Computed values

When Rh vacancy pair in Rh (metallic rhodium) (#225) is calculated with GGA-PBEsol (remark: not checked against measurements), the binding energy (positive if they attract) (2 × Rh vacancy) is 0.04 eV. When (cyclopentadienyl)tris(dimethylamido)hafnium adsorbed on a full inhibitor layer of methanesulfonic acid (bound by MeSO3H + NH2* → CH3SO3* + NH3; 3.4 per nm²) on amorphous Si3N4, surface groups: 4.3 NH2/nm² + 4.3 NH/nm² (1.16 nm² periodic slab model) is calculated with r²SCAN+rVV10 (remark: not checked against measurements; one patch of a glass that a learned potential made; the slab has a lower form), the molecular adsorption energy (negative if bound) is -0.81 eV.